Simulation summary

1. O-site N dopant in a-InGaZnO4, at an O site originally bonded to Ga at 1.85 Å, Ga at 1.86 Å, Zn at 2.11 Å: HSE06 (relaxed in HSE06) (remark: a learned potential made the glass; not checked against measurements, and a related check on crystals missed; one site in one model; includes a lasting rearrangement of the glass) transition level below conduction band (+1/0) 0.67 eV, transition level above valence band (+1/-1) 1.62 eV, transition level above valence band (+1/0) 1.73 eV